DFT results

We ran rev-vdW-DF2 on K2Hg3Pb2S8 in C2 and found that its mean electron effective mass is 0.49 electron masses.

When a free-standing 2D crystal of Se1 Sn1 Te1 is calculated with DFT (PBE), the formation energy is -0.20 eV per atom.

We ran HSE06 hybrid DFT on LaCuOSe in P4/nmm (-2% uniaxial strain along [100]) and found that its theoretical band gap is 2.63 eV. In experiments on unstrained LaCuOSe (P4/nmm), the band gap is 2.8 eV (direct).

We ran HSE06@PBE on Ag2 Br1 Cl1 in P4/nmm, no. 129 and found that its theoretical band gap is 2.09 eV.

We ran PET-OMAD-S (machine-learned potential) on C2 Ge2 Si3 Sn1 in Pm, no. 6 (20 GPa) and found that its volume is 13.5 Å³ per atom.

When MgZn6O7 in Cm (+0.5% biaxial strain in the (001) plane) is calculated with rigid-ion Morse (force field), the volume is 11.8 Å³ per atom.

We ran DFT (PBE) on Fe1 Pd1 in Pm-3m, no. 221 (remark: not the ground state) and found that its volume is 14.2 Å³ per atom.

When Co2 Ni2 Pd1 Pt1 in P3m1, no. 156 is calculated with DFT (PBEsol), the net magnetic moment is 0.92 μB per atom.

When Al1 Cu1 Ti2 in Pmmm, no. 47 is calculated with revPBE, the density of states within about 0.2 eV of the Fermi level is 1.002 states/eV per atom.

When Ag6 Cr1 O8 Si1 in R3, no. 146 is calculated with DFT (PBE) (remark: doubtful), the hole mass (harmonic mean over directions) is 5.334 m_e.

When tetragonal SrRuO3 in I4/mcm, no. 140 (uniaxial strain ε = +2% along [001]) is calculated with DFT (PBE), the lattice constant a is 5.529 Å, the lattice constant c is 8.194 Å, the density is 6.275 g/cm³, the mean distance to the nearest neighbour is 2.121 Å, the shortest distance from O to its first shell of neighbours is 1.993 Å and the longest distance from O to its first shell of neighbours is 2.048 Å. Measurements on unstrained SrRuO3 (orthorhombic, Pnma) find a density of 6.484 g/cm³.

We ran PET-OMat-S (machine-learned potential) on Al1 Ga1 N2 in P3m1, no. 156 (under biaxial strain of +1.6% in the (0001) plane, other dimensions fixed) and found that its energy relative to the unstrained cell is 8.036 meV/atom and its mean in-plane stress, positive in tension is 6.935 GPa.

When Fe3 Ga2 Mn3 in C2/m, no. 12 is calculated with optB86b-vdW, the density of states within about 0.2 eV of the Fermi level is 0.930 states/eV per atom, the spin polarisation near the Fermi level is 1.98 % and the largest spin moment on one atom is 1.875 μB.

We ran r2SCAN meta-GGA on Au and found that its bulk modulus is 155 GPa. As measured, Au (Fm-3m) has a bulk modulus of 172 GPa (298 K, adiabatic, polycrystalline average).

When Ge2 S1 Se3 Sn2 in Pm, no. 6 ((001) in-plane biaxial strain of -3%) is calculated with rVV10 (remark: doubtful: the gap is so narrow that the bands may be crossed or inverted), the theoretical band gap is 0.02 eV.

We ran r2SCAN meta-GGA on Ni1 Pt2 Rh1 in P3m1, no. 156 and found that its density of states within about 0.2 eV of the Fermi level is 1.108 states/eV per atom, its mean Fermi velocity is 3.576 10⁵ m/s, its spin polarisation near the Fermi level is -38.72 % and its largest spin moment on one atom is 1.127 μB.

We ran LAK on GaInY2As4 in P4/mmm (remark: doubtful: it includes the strain energy of another functional's geometry) and found that its formation energy is -0.70 eV per atom.

When Al1 Ga2 P3 in I-4m2, no. 119 (4 GPa) is calculated with DFT (PBE), the lattice constant a is 3.836 Å, the lattice constant c is 16.25 Å, the density is 3.603 g/cm³, the mean distance to the nearest neighbour is 2.346 Å, the shortest distance from Ga to its first shell of neighbours is 2.347 Å and the longest distance from Ga to its first shell of neighbours is 2.351 Å.

When As1 In6 P5 in C222, no. 21 is calculated with DFT (PBEsol), the formation energy is -0.20 eV per atom.

We ran SevenNet-0 (machine-learned potential) on Ge2 S1 Se1 in R-3m, no. 166 and found that its shear modulus (Hill average) is 32.45 GPa, its Young's modulus (Hill average) is 81.88 GPa, its elastic constant C11 is 100.8 GPa, its elastic constant C12 is 24.41 GPa, its elastic constant C13 is 47.28 GPa and its elastic constant C33 is 75.90 GPa.

When Ca2 Cr6 P5 in I4/mmm, no. 139 is calculated with DFT (PBE), the largest spin moment on one atom is 2.380 μB.

When Hg3 P4 Sb2 in P-43m, no. 215 is calculated with DFT (PBE) (remark: doubtful: it includes the strain energy of another functional's geometry), the formation energy is 0.32 eV per atom.

When Al2 N1 P1 in P3m1, no. 156 is calculated with HSE06 hybrid DFT, the theoretical band gap is 0.53 eV.

We ran DFT (PBE) on a free-standing 2D crystal of Mo1 Re1 S4 and found that its lattice constant a is 3.139 Å, its lattice constant b is 5.558 Å, its mean distance to the nearest neighbour is 2.396 Å and its height between the outermost atoms is 3.273 Å.